First-principles data

| crystal | symmetry | case | functional | wavenumber of the lowest-lying optical phonon at the Brillouin zone centre (negative if imaginary) [cm^-1] |
|---|---|---|---|---|
| Hf3N4 | C2/m | - | PBEsol | 89.78 |
| chalcopyrite AgGaS2 | I-42d | +2.4% uniaxial strain along [110] | HSE06 | 38.85 |